First-principles data

karrooite (MgTi2O5) (space group Cmcm), Si substituting for O (next to 2 Mg and 2 Ti), 1 in 30 / optB88-vdW (remark: doubtful: it includes the strain energy of another functional's geometry) / substitution energy 10.65 eV